Calculated properties

transition-state theory on r²SCAN+rVV10 run on bare Cu(100), reaction HfCp(NMe2)3 → C11H22HfN3* + H* (by C-H scission; HfCp(NMe2)3 = (cyclopentadienyl)tris(dimethylamido)hafnium), 1.01 nm² cell, gas at 10 Pa (remark: this method missed its lab check on sticking probabilities; crowded by its periodic images) finished: log10 of the backward rate constant (s⁻¹) at 250 °C = 5.5, decadic logarithm of the reaction probability per incident molecule at 250 °C = -1.5
transition-state theory on optB88-vdW//r²SCAN+rVV10 run on bare tungsten(110), reaction [C8H18O3P]* + MoCl5 → Cl* + [C8H18O3P]MoCl4* at a full inhibitor layer of octylphosphonic acid (bound by OctPO3H2 → PC8H18O3* + ½ H2; 5.4 per nm²), less one molecule per cell,, 1.48 nm² cell, gas at 10 Pa (remark: not checked against measurements; from a constrained structure, not a true saddle; the reference layer relaxed to a lower form; with estimated vibrations) finished: log10 of the backward rate constant (s⁻¹) at 400 °C = 9.5
transition-state theory on rev-vdW-DF2//r²SCAN+rVV10 run on hydroxylated hexagonal La2O3(0001) slab with a surface OH concentration of 10.0 nm⁻², reaction [C4H9S]* + MoCl5 → Cl* + [C4H9S]MoCl4 at a full inhibitor layer of butanethiol (bound by BuSH + OH* → C4H9S* + H2O; 5.8 per nm²), 1.20 nm² cell, gas at 10 Pa (remark: not checked against measurements; a higher saddle may lie on the way; an unconfirmed saddle; other bonds change too; the slab has a lower form; the surface has many forms, and lower ones may exist; with estimated vibrations) finished: log10 of the backward rate constant (s⁻¹) at 400 °C = -20.3
transition-state theory on rev-vdW-DF2//r²SCAN+rVV10 run on bare C54-TiSi2(001) slab, reaction Ru(EtCp)(dmpd) → Ru(EtCp)* + dmpd* (Ru(EtCp)(dmpd) = (2,4-dimethylpentadienyl)(ethylcyclopentadienyl)ruthenium), 1.57 nm² cell, gas at 10 Pa (remark: this method missed its lab check on sticking probabilities; a higher saddle may lie on the way; the saddle may be that of another motion; the slab has a lower form) finished: log10 of the backward rate constant (s⁻¹) at 250 °C = 2.6, decadic logarithm of the reaction probability per incident molecule at 250 °C = 0.0
transition-state theory on HSE06-D3(BJ)//r²SCAN+rVV10 run on a-HfO2 with a surface OH coverage of 6.7 per nm², reaction MoOCl4 → MoOCl3* + Cl*, 1.19 nm² cell, gas at 10 Pa (remark: r2SCAN+rVV10 missed its lab check on sticking probabilities; a lower path may exist; a proton moves first, over the path's highest saddle; one patch of a glass that a learned potential made; other bonds change too) finished: log10 of the backward rate constant (s⁻¹) at 250 °C = 6.6, decadic logarithm of the reaction probability per incident molecule at 250 °C = -0.8
transition-state theory on optB88-vdW//r²SCAN+rVV10 run on wurtzite CoO(0001) with 5.7 bridging OH per nm² (a model of native cobalt oxide), reaction MoCl5 → MoCl4* + Cl* at a full inhibitor layer of 3-hexyne (bound by hexyne + H* → C6H11*; 2.8 per nm²), 1.40 nm² cell, gas at 10 Pa (remark: not checked against measurements; from a constrained structure, not a true saddle; its electronic state is in doubt; this method nearly closes the oxide's gap; with estimated vibrations) finished: log10 of the backward rate constant (s⁻¹) at 400 °C = 4.7
transition-state theory on rev-vdW-DF2//r²SCAN+rVV10 run on amorphous Si3N4 with 4.3 NH2 and 4.3 NH per nm², reaction N-H* + Ru(EtCp)(dmpd) → N-Ru(dmpd)* + EtCpH (Ru(EtCp)(dmpd) = (2,4-dimethylpentadienyl)(ethylcyclopentadienyl)ruthenium) at a full inhibitor layer of acetic acid (bound by AcOH + NH2* → C2H3O2* + NH3; 4.3 per nm²), less one molecule per cell,, 1.16 nm² cell, gas at 10 Pa (remark: not checked against measurements; a spectator ligand has slipped on or left its metal; its edge-sharing tetrahedra may be unusually reactive; one patch of a glass that a learned potential made; the slab has a lower form; with estimated vibrations) finished: log10 of the backward rate constant (s⁻¹) at 250 °C = 9.3
transition-state theory on r²SCAN+rVV10 run on bare TiN(100), reaction TiBr4 → TiBr3* + Br* at a full inhibitor layer of butanethiol (bound by BuSH → C4H9S* + ½ H2; 5.6 per nm²), less one molecule per cell,, 1.78 nm² cell, gas at 10 Pa (remark: not checked against measurements; an unconfirmed saddle; other bonds change too; the inhibitors move aside, over an unknown barrier; the reference layer relaxed to a lower form; with estimated vibrations) finished: log10 of the backward rate constant (s⁻¹) at 400 °C = 3.7
transition-state theory on rev-vdW-DF2//r²SCAN+rVV10 run on bare molybdenum(110), reaction C6H17N2Si* → CH2* + C5H15N2Si* at a full inhibitor layer of bis(dimethylamino)dimethylsilane (bound by SiMe2(NMe2)2 → SiC6H17N2* + ½ H2; 2.0 per nm²), 1.54 nm² cell (remark: r2SCAN+rVV10 missed its lab check on layers' densities and losses; the products may lie far above their lowest places; with estimated vibrations) finished: log10 of the backward rate constant (s⁻¹) at 250 °C = 8.2
transition-state theory on HSE06-D3(BJ)//r²SCAN+rVV10 run on hydroxylated wurtzite ZnO(0001) (5.6 bridging OH/nm²), reaction MoF6 → MoF5* + F*, 1.08 nm² cell, gas at 10 Pa (remark: r2SCAN+rVV10 missed its lab check on sticking probabilities; other bonds change too; the polar slab has an unscreened field) finished: log10 of the backward rate constant (s⁻¹) at 250 °C = 7.9
transition-state theory on optB88-vdW//r²SCAN+rVV10 run on bare ruthenium(0001), reaction Ru(tmm)(CO)3 → C7H5O3Ru* + H* (by C-H scission; Ru(tmm)(CO)3 = tricarbonyl(trimethylenemethane)ruthenium) at a full inhibitor layer of p-toluidine (bound by toluidine → C7H8N* + ½ H2; 1.9 per nm²), 1.57 nm² cell, gas at 10 Pa (remark: not checked against measurements; no path to this product was searched; the inhibitors move aside, over an unknown barrier; with estimated vibrations) finished: log10 of the backward rate constant (s⁻¹) at 250 °C = -12.1
transition-state theory on HSE06-D3(BJ)//r²SCAN+rVV10 run on Si(100)-2×1 fully covered by H–Si–Si–NH2 dimers with the same orientation along the row, reaction N-H* + Hf(MeCp)2Me(OMe) → N-Hf(MeCp)2(OMe)* + CH4 (Hf(MeCp)2Me(OMe) = methoxo(methyl)bis(methylcyclopentadienyl)hafnium), 1.18 nm² cell, gas at 10 Pa (remark: r2SCAN+rVV10 missed its lab check on sticking probabilities) finished: log10 of the backward rate constant (s⁻¹) at 250 °C = -8.2, decadic logarithm of the reaction probability per incident molecule at 250 °C = -10.1
transition-state theory on optB88-vdW//r²SCAN+rVV10 run on bare Si-Co-Si-terminated CoSi2(111) surface, reaction HfCl4 → HfCl3* + Cl* at a full inhibitor layer of (dimethylamino)trimethylsilane (bound by SiMe3(NMe2) → SiC5H14N* + H*; 2.7 per nm²), less one molecule per cell,, 1.10 nm² cell, gas at 10 Pa (remark: not checked against measurements; from a constrained structure, not a true saddle; the top may be a constrained point on the way into the layer; with estimated vibrations) finished: log10 of the backward rate constant (s⁻¹) at 250 °C = 10.1, log10 of the forward rate per site in s⁻¹ at 250 °C, ignoring the reverse reaction = 4.0
transition-state theory on ωB97M-V//r²SCAN+rVV10 run on bare amorphous Al2O3, reaction RuCp2 → Ru(C5H5)* + C5H5* (RuCp2 = bis(cyclopentadienyl)ruthenium), 1.11 nm² cell, gas at 10 Pa (remark: r2SCAN+rVV10 missed its lab check on sticking probabilities; a lower path may exist; one patch of a glass that a learned potential made) finished: log10 of the backward rate constant (s⁻¹) at 250 °C = 0.8